[r2SCAN+rVV10] CaIrAu (Imma, #74): density of states within about 0.2 eV of the Fermi level = 0.733 states/eV per atom
[HSE06] Ca2ScIn3O8 (Cm, #8): volume = 12.4 Å³/atom
[PET-OMat-S (machine-learned potential)] PbMn6Te7 (R3m, #160) (remark: without LO-TO splitting): highest zone-center phonon frequency = 186 cm-1
[PET-OMat-S (machine-learned potential)] CGe14Si (P3m1, #156): lowest optical phonon at the zone centre (negative if imaginary) = 31.91 cm⁻¹
[PBEsol] Ir3Ni4 (Imm2, #44): net magnetic moment = 0.03 μB/atom
[PBEsol] ordered In0.2Ga0.8P0.8Sb0.2 (Imm2, #44), +1% (001) biaxial strain (remark: doubtful: the gap is so narrow that the bands may be crossed or inverted): theoretical smallest direct gap = 0.118 eV
[HSE06] Ca2NiO4 (I4/mmm, #139), magnetic moments reversed on every other (001) plane: theoretical band gap = 0.00 eV
[PBEsol] Rb2PtC6N6 (P-31m, #162), lattice parameters set to K2PtC6N6 values: theoretical band gap = 5.88 eV
[MACE-MPA-0 (machine-learned potential)] TiNiAl6 (C2/m, #12), C2/m chemical order, 83% hetero-pairs: highest zone-centre vibration of the computed cell = 329.0 cm⁻¹, energy relative to the C2/m order with 50% unlike pairs = 0.628 meV/atom
[MACE-MPA-0 (machine-learned potential)] V7Co (I4/mmm, #139): shear modulus (Hill average) = 54.28 GPa, Young's modulus (Hill average) = 149.7 GPa, elastic constant C11 = 273.1 GPa, elastic constant C12 = 185.1 GPa, elastic constant C13 = 157.6 GPa, elastic constant C33 = 298.3 GPa
[HSE06] ordered WSe1.5Te0.5 (P3m1, #156): theoretical smallest direct gap = 1.433 eV
[vdW-DF-cx] r-TiAl2, at 10 gigapascals: density of states within about 0.4 eV of the Fermi level = 0.424 states/eV per atom
[SOGGA11] NaAg3HfS4 (P-43m): volume = 28.1 Å³/atom
[PBEsol] Zr2WRu3Si3 (Amm2): formation energy = -0.75 eV/atom
[r2SCAN] V4Co5P5 (I-4, #82): formation energy = -0.66 eV/atom
[PET-MAD-S 1.6 (machine-learned potential)] Mg2Sc2Nb (I4/mmm, #139): volume = 22.2 Å³/atom
[HSE06] HfCrN (P4/nmm, #129), uniaxial [001] strain of -1%: density of states within about 0.2 eV of the Fermi level = 0.349 states/eV per atom, energy relative to the unstrained cell = 1.498 meV/atom, uniaxial stress, positive in tension = -4.319 GPa
[MACE-MPA-0 (machine-learned potential)] ordered Mg0.4Cd0.4Zn0.2Se (Cm, #8): lowest optical phonon at the zone centre (negative if imaginary) = 38.61 cm⁻¹
[PBEsol] GaAl3P3Bi (R3m, #160) (remark: doubtful: the gap is so narrow that the bands may be inverted): hole mass (harmonic mean over directions) = 0.212 m_e
[PBEsol] WFe2Ni (P4/mmm, #123), +0.8% (001) biaxial strain: density of states within about 0.2 eV of the Fermi level = 0.917 states/eV per atom, mean Fermi velocity = 2.418 10⁵ m/s, spin polarisation near the Fermi level = -29.64 %, largest spin moment on one atom = 0.981 μB, orbital moment of the most magnetic element = 0.034 μB, energy relative to the unstrained cell = 1.614 meV/atom
[PBEsol] Mn6FeGaO2 (Fm-3m, #225): volume = 11.3 Å³/atom
[PET-OMAD-S (machine-learned potential)] In4SbSe3 (I4/mmm, #139), +1% (001) biaxial strain: energy relative to the unstrained cell = 1.725 meV/atom, mean in-plane stress, positive in tension = 1.073 GPa
[HSE06] Cu2ZnSiTe4 (P1): onset of strong absorption (10 per μm) = 1.852 eV, reflectance at 589 nm = 33.47 %, refractive index at 589 nm = 3.570, extinction coefficient at 589 nm = 0.761, refractive index at 193 nm = 1.966, extinction coefficient at 193 nm = 2.251
[r2SCAN] Pt8Sn (I4/mmm, #139), +0.8% (110) biaxial strain: lattice constant a = 8.408 Å, lattice constant c = 4.027 Å, density = 19.60 g/cm³, mean distance to the nearest neighbour = 2.800 Å, shortest distance from Sn to its first shell of neighbours = 2.802 Å, longest distance from Sn to its first shell of neighbours = 2.840 Å